| formula | case | functional | remark | result |
|---|---|---|---|---|
| free pair of neutral lithium and osmium atoms | collision: head-on, energy: CM frame, electronic state: lowest found | scalar-relativistic Hartree-Fock | not checked against measurements; lacks spin-orbit coupling, which matters here | distance of closest approach (at 1 eV) 1.881 Å; distance of closest approach (at 3 eV) 1.609 Å; distance of closest approach (at 10 eV) 1.273 Å; distance of closest approach (at 30 eV) 1.002 Å; distance of closest approach (at 100 eV) 0.745 Å |
| silicon (100)-(2×1) surface in which every dimer carries one OH group and one hydrogen atom (OH always on the same side of the row) | inhibitor layer of aniline (bound by aniline → C6H6N* + H*, opening a bond of the surface), surface cell area 1.18 nm² | HSE06-D3(BJ)//r2SCAN+rVV10 | r2SCAN+rVV10 missed its lab check on layers' densities and losses; this layer may not form | saturation coverage (until sites run out or further molecules gain over 0.5 eV less than the first) 2.5 molecules per nm² |